{"formula": "α-Al2O3", "sg": "R-3c, No. 167", "case": "H–C complex (H_{i}–C_{O}), total spin moment of 1 μB in the 0 charge state and 0 μB in the -1 charge state", "xc": "HSE06 hybrid DFT", "remark": "such values missed their lab check", "emission width at 0 K (electron capture at charge 0) [eV]": 0.79, "emission width at 0 K (hole capture at charge -1) [eV]": 0.70}